First-principles data

1. HgZn2S3 in R3m: DFT-PBEsol electron band mass 0.10 m₀